Calculated properties

Q: What does r2SCAN+rVV10+SOC give for orthorhombic ZrTaN₃ [Pnma, orthorhombic]?
A: The volume is 10.6 Å³ per atom.

Q: What does PET-OMAD-S (machine-learned potential) give for orthorhombic In₅As₄Sb [Imm2, orthorhombic]?
A: The volume is 29.4 Å³ per atom.

Task: estimate the PET-OMat-S (machine-learned potential) result for trigonal HfZrN [P3m1, trigonal].
Answer: volume 16.0 Å³ per atom

Q: What does PET-OMat-S (machine-learned potential) give for cubic Ti₂Rh₆B [Fm-3m, cubic]?
A: The volume is 13.6 Å³ per atom.

Q: What does DFT-r2SCAN give for monoclinic FePSe [P2₁/c, monoclinic]?
A: The volume is 14.4 Å³ per atom.

Q: What does PET-OMat-S (machine-learned potential) give for tetragonal Ti₄CrGe₃ [I4/mcm, tetragonal]?
A: The volume is 15.2 Å³ per atom.

Task: estimate the PET-OMat-S (machine-learned potential) result for orthorhombic YNi₃Al₂ [Cmmm, orthorhombic].
Answer: volume 14.9 Å³ per atom

Task: estimate the PET-MAD-S 1.6 (machine-learned potential) result for rhombohedral Rb₂AuCl [R-3m, rhombohedral].
Answer: volume 38.6 Å³ per atom